{"formula": "Sc2Mn3Ru", "sg": "#194", "xc": "r2SCAN", "volume per atom [Å³/atom]": 16.3}
{"formula": "WSe3 (tungsten triselenide)", "sg": "#193", "xc": "r²SCAN+rVV10", "volume per atom [Å³/atom]": 23.7}
{"formula": "Ca2In2O5", "sg": "#62", "xc": "r2SCAN", "volume per atom [Å³/atom]": 14.2}
{"formula": "Zr2Te3F2", "sg": "#12", "xc": "r²SCAN+rVV10", "volume per atom [Å³/atom]": 25.9}
{"formula": "SiTe2Se2", "sg": "#29", "xc": "r²SCAN+rVV10", "volume per atom [Å³/atom]": 30.0}
{"formula": "Bi2PtO6", "sg": "P212121", "case": "no spin", "xc": "r²SCAN+rVV10", "volume per atom [Å³/atom]": 13.8}
{"formula": "MgPtIn", "sg": "P63/mmc", "xc": "r2SCAN", "volume per atom [Å³/atom]": 18.4}
{"formula": "Ti5O8", "sg": "#36", "xc": "r²SCAN+U", "volume per atom [Å³/atom]": 12.0}
{"formula": "HgReCl6", "sg": "#163", "xc": "r²SCAN+rVV10", "volume per atom [Å³/atom]": 25.9}
{"formula": "Pb2ScRuO6", "sg": "#12", "xc": "r2SCAN", "volume per atom [Å³/atom]": 12.9}
{"formula": "ErZrSbO5", "sg": "#60", "xc": "r²SCAN+rVV10", "volume per atom [Å³/atom]": 13.5}
{"formula": "MnAl2O5", "sg": "#63", "xc": "HSE06", "volume per atom [Å³/atom]": 9.7}